Calculated properties

Calculations on cleavage of hydrogen from surface-bound NiHCl, with NiCl and H both staying adsorbed, on Ni2Al3(10-11) terminated by aluminum with harmonic transition-state theory on rev-vdW-DF2 (remark: this method missed its lab check on barriers) yield a 200 °C forward rate constant, log10(k/s⁻¹) of 9.5, a 300 °C forward rate constant, log10(k/s⁻¹) of 10.2, a 400 °C forward rate constant, log10(k/s⁻¹) of 10.7 and a log10 kb (s⁻¹ per site, unit coverages) at 300 °C of 9.3.
Calculations on the reaction Al(CH3)2F* → Al(CH3)2* + F* on Al-terminated D023-ZrAl3(110) with harmonic transition-state theory on optB88-vdW//rev-vdW-DF2 (remark: the same calculation in rev-vdW-DF2 missed its lab check on barriers) yield a 200 °C forward rate constant, log10(k/s⁻¹) of 8.2, a 300 °C forward rate constant, log10(k/s⁻¹) of 9.1, a 400 °C forward rate constant, log10(k/s⁻¹) of 9.8, a log10 kb (s⁻¹ per site, unit coverages) at 300 °C of 11.1 and a log10 of the reactive sticking coefficient at 300 °C of 0.0.